Calculated properties

DFT (r2SCAN) run on orthorhombic Sr4MgZnN4 (space group Cmmm) finished: lattice constant a = 5.443 Å, lattice constant b = 13.25 Å, lattice constant c = 5.438 Å, density = 4.200 g/cm³, mean distance to the nearest neighbour = 2.168 Å, shortest distance between two atoms = 1.841 Å
DFT (PBEsol) run on tetragonal ZrTiO4(001) surface (space group I4_1/a), 5.2 Å slab finished: surface energy = 1.02 J/m2
r2SCAN+D3(BJ) run on tetragonal ZrOS (space group P4/nmm), (100) surface, 14.4 Å film finished: electron affinity = 4.49 eV
SCAN run on orthorhombic RbKS3 (space group Cmc2_1) finished: calculated smallest direct gap = 1.770 eV